Pt5Cd2AlSi7 (P3m1, trigonal) by r2SCAN => mean atomic volume 17.4 Å³ per atom